Calculated properties

H interstitial at the coincidence-lattice interface between Al3Sc(111) and N-terminated wurtzite AlN(000-1), Γ = 1/1.16 atoms/nm², 4:13 interface supercell, twisted by 13.9°, AlN lattice strained 3.2% and 3.2%
functional: PBEsol
remark: not checked against measurements; an idealized interface, with no sites tried inside the AlN
segregation energy from an interstitial site in bulk Al3Sc (negative if bound) (most stable site): -0.95 eV

single gold adatom on a bare RuO2(110) surface
functional: r²SCAN+rVV10
remark: this method missed its lab check on metal adatoms; the slab's magnetism may be an artefact
adsorption energy from the free atom (negative if bound): -1.887 eV